When a neutral Sr vacancy in orthorhombic SrBaSi in Pnma, orthorhombic (supercell size: 24 atoms, reference: pure elements) is calculated with PBEsol, the E_f is 2.30 eV.
We ran HSE06 on neutral Ni on the Pt site in a sheet of NiPt3O8 (36-atom supercell) and found that its theoretical width of the largest electronic gap close to EF is 2.160 eV and its theoretical HOMO-LUMO gap is 2.160 eV.
We ran PBEsol+DMFT on a neutral Ru vacancy in tetragonal RuBa2N2 in I4/mmm, tetragonal (25-atom supercell) and found that its largest paramagnetic-state d-shell local moment at long times is 0.230 μ_B and its instantaneous d-shell moment (maximum over sites) is 1.455 μ_B.
When a neutral H interstitial in Ti6GaSn2 in P31m (27-atom cell, from the pure elements) is calculated with HSE06 (remark: doubtful: it includes the strain energy of another functional's geometry), the E_f is -0.76 eV.
We ran PBEsol on the (1 0 0) surface plane of tetragonal InTi8 in I4/mmm, tetragonal (t_film = 8.9 Å) and found that its electron work function is 3.37 eV.
We ran r2SCAN on the neutral Au self-interstitial in tetragonal Sn4Au3Sr2Ge in P-4m2, tetragonal (30-atom supercell) and found that its density of states N(E) averaged over approximately EF ± 0.4 eV is 0.322 states/eV per atom.
When a neutral Zr vacancy (site 3 of 4) in monoclinic Zr4Hf4CN7 in Cm, monoclinic (48-atom supercell) is calculated with r2SCAN, the density of states N(E) averaged over approximately EF ± 0.4 eV is 0.242 states/eV per atom.
When a neutral C interstitial in NiAu3 in P4/mmm (32-atom cell) is calculated with HSE06 (remark: doubtful: the average over energy may be far from the value at the Fermi level itself, and can even change the other way), the density of states N(E) averaged over approximately EF ± 0.4 eV is 0.332 states/eV per atom.
When the (11-20) surface plane of hexagonal PdBaP in P-6m2, hexagonal (t_film = 8.3 Å) is calculated with optB88-vdW, the density of states N(E) averaged over approximately EF ± 0.2 eV is 0.661 states/eV per atom.
When tetragonal HgSn2S3 in I4/mmm, tetragonal is calculated with vdW-DF-C09, the density of states N(E) averaged over approximately EF ± 0.4 eV is 0.264 states/eV per atom.
When a neutral Si vacancy (5-fold site) in triclinic Pt2GeSi2 in P-1, triclinic (supercell size: 30 atoms, reference: pure elements) is calculated with PBEsol, the E_f is 2.05 eV.
When a neutral He interstitial in tetragonal Zn2AcPN4 in I-42m, tetragonal (supercell size: 32 atoms, reference: pure elements) is calculated with PBEsol, the E_f is 1.95 eV.
We ran r2SCAN on orthorhombic Ga2ZnAl3Cu10 in Amm2, orthorhombic (remark: doubtful: it includes the strain energy of another functional's geometry) and found that its alloy formation enthalpy from the I4/mmm parent compounds Cu5Zn2Ga and Cu5Al2Ga is -4.438 meV/atom.
When Sn substituting for V in MgCo2V2O8 in C2/m (1 in 4) is calculated with r²SCAN+rVV10, the total spin moment per cell is 13 μ_B and the maximum site-projected spin moment is 2.806 μ_B.
When the (1 0 1) surface plane of tetragonal Tl2SeI4 in I4/mmm, tetragonal (t_film = 5.9 Å) is calculated with LDA (remark: doubtful: it includes the strain energy of another functional's geometry), the surface formation energy is 0.10 J m⁻².
We ran r2SCAN on a neutral Ag vacancy in tetragonal AlAg2Pd2 in I4/mmm, tetragonal (25-atom supercell) and found that its density of states N(E) averaged over approximately EF ± 0.4 eV is 0.244 states/eV per atom.
When SrHg2InSb in C2/m is calculated with PET-OMAD-S (machine-learned potential), the E_f is -0.41 eV per atom.
We ran MACE-MPA-0 (machine-learned potential) on monoclinic Y4CSeS2 in P2/m, monoclinic and found that its bulk modulus is 90 GPa.
When MgLaZn in P-62m is calculated with MACE-MPA-0 (machine-learned potential) (remark: without LO-TO splitting), the highest optical phonon frequency at Γ is 226 cm⁻¹.
When the (10-10) surface plane of trigonal Mn4NbZr in P-3m1, trigonal (t_film = 4.2 Å) is calculated with r2SCAN, the surface formation energy is 2.02 J m⁻².
When Au incorporated on the Ni sublattice in hexagonal NiRu3 in P-6m2, hexagonal (1 in every 9 substituted) is calculated with r²SCAN+rVV10, the density of states N(E) averaged over approximately EF ± 0.4 eV is 0.960 states/eV per atom.
We ran LDA on tetragonal CuRh5Sc2B2 in P4/mbm, tetragonal and found that its density of states N(E) averaged over approximately EF ± 0.4 eV is 0.498 states/eV per atom.
When Hf incorporated on the Lu sublattice in trigonal SnPdLu in P31m, trigonal (1 in every 9 substituted) is calculated with PBEsol, the energy of substitution is 0.82 eV.
We ran PBEsol on the (11-20) surface of YGaSe2 in R-3m (8.1 Å film) and found that its E_vac − E_CBM is 3.14 eV.
We ran r2SCAN on neutral Ge on the Pd site in tetragonal PdCoCaGe2 in I-4m2, tetragonal (25-atom supercell) and found that its density of states N(E) averaged over approximately EF ± 0.4 eV is 0.488 states/eV per atom, its near-EF spin polarization is -13.07 %, its total spin moment per cell is 6.081 μ_B and its maximum site-projected spin moment is 1.312 μ_B.
When Ga substituting for Zn in Li2ZnSi in P-3m1 (1 in 18) is calculated with r2SCAN, the density of states N(E) averaged over approximately EF ± 0.4 eV is 0.075 states/eV per atom.
We ran HSE06 on the (1 1 0) surface plane of tetragonal FeVTa2 in P4/mmm, tetragonal (t_film = 6.5 Å) (remark: doubtful) and found that its electron work function is 4.65 eV.
We ran HSE06 on La3Pd2CuAl3 in P-62m (remark: doubtful: it includes the strain energy of another functional's geometry) and found that its E_f is -0.77 eV per atom.
When the (0 1 0) surface plane of monoclinic Al3GaN2P2 in Cm, monoclinic (t_film = 3.5 Å) is calculated with r2SCAN, the surface formation energy is 0.43 J m⁻².
When Cu incorporated on the Nb sublattice in cubic Laves phase Cr2Nb (1 in every 8 substituted) is calculated with rev-vdW-DF2, the density of states N(E) averaged over approximately EF ± 0.4 eV is 0.964 states/eV per atom.
We ran vdW-DF2 on Ti incorporated on the W sublattice (site 1 of 4) in trigonal W4Ta2CN5 in P3m1, trigonal (6.25% Ti-doped) and found that its density of states N(E) averaged over approximately EF ± 0.4 eV is 0.365 states/eV per atom.
When Ag incorporated on the Au sublattice in rhombohedral AuCo2Si4 in R-3m, rhombohedral (1 in every 4 substituted) is calculated with rev-vdW-DF2 (remark: doubtful: it includes the strain energy of another functional's geometry), the energy of substitution is 0.60 eV.